First-principles data

orthorhombic KAlZr2O6 (Amm2, No. 38) was studied in MACE-MPA-0 (machine-learned potential), where its volume equals 19.0 Å³ per atom.

A freestanding sheet of GaS (+1% uniaxial strain in its plane, at right angles to a shortest lattice vector, other dimensions held) was studied in RPBE, where its lowest optical phonon at the zone centre (negative if imaginary) equals 70.11 cm⁻¹.